* Si dangling bond (backed by three O) with added H near the interface of SiO2 on Si(001), in the amorphous SiO$_{2}$, 3.1 Å away from interface 1: HSE06 (remark: one site in one model; a lower structure may be missing; the defect moves or rebonds away from this site; this method missed its lab check) binding energy (positive if bound) relative to interstitial H 2.3 Å into the amorphous SiO2 (Fermi level at the CBM of Si) 3.26 eV